1. dissociation of gas-phase IrClBr2⁺ into IrBr2⁺ and Cl: ωB97M-V//ωB97X-D3(BJ) (remark: not checked against measurements; a ground state's spin is unsure) dissociation energy at 0 K 2.75 eV